formula	space group	case	functional	remark	isotropic ⁷³Ge hyperfine coupling a [MHz]	axial ⁷³Ge hyperfine coupling b (A∥ = a + 2b) [MHz]
diamond-cubic Ge	Fd-3m	Bi on Ge's site next to P on Ge's site, at the measured lattice, charge +1, spin 1/2, about Cs symmetry, nucleus: Ge with 4 Ge at 2.44 to 2.45 Å, 10.46 Å from the atom with the most spin, mean of 2 alike	PBEsol on HSE06 geometries	this charge is never the stable one; the isotropic part lacks core polarization	-12.8	-0.33
rutile GeO₂	-	molybdenum-for-germanium substitution, charge 0, spin 1, about D2h symmetry, nucleus: Ge with 6 O at 1.86 to 1.91 Å, 3.47 Å from the atom with the most spin, mean of 4 alike	HSE	the isotropic part lacks core polarization	-6.25	-0.25
zinc-blende SiGe	#216	gold-for-silicon substitution, an ordered alloy, charge 0, spin 1/2, about Cs symmetry, nucleus: Ge with 3 Si at 2.38 to 2.41 Å and 1 Au at 2.51 Å, with the most spin, mean of 2 alike	DD-PBE0 on HSE06 geometries	not the lowest state that a search found; the ground state is unsure; sensitive to the k-mesh; rough, as it's sensitive to the k-mesh; the isotropic part lacks core polarization	-30.8	-8.57